Within r2SCAN meta-GGA, beryllium diffusion by exchange with a vacancy in Al (space group Fm-3m) (Al-site substitutional–vacancy pair, vacancy also on the Al site) is found to have a magnetic moment of Be (at the transition state) of 0 μB, a relaxation volume (at the transition state) of -6.6 Å³ and a shortest Be-Al distance (at the transition state) of 2.43 Å.